First-principles data

* V_O near the HfO2/Si(001) interface, 1.1 Å into the amorphous HfO2 from interface 1, the upper (001) face of Si against HfO2, total charge 0, reaction: the O vacancy + H2 → 2 H on its cations: RPBE (remark: one path at one site in one model; the bonds that change differ from those named; not checked against measurements) energy change from the isolated neutral site and gaseous H2 to the final state 0.34 eV